Simulation summary

the free ion's multiplets run on Eu₂HF₃ (Pmn2₁, no. 31) finished: free f ion's effective moment at 300 K = 7.9 μB
the free ion's multiplets run on L21 InAg₂Sm finished: free f ion's effective moment at 300 K = 1.6 μB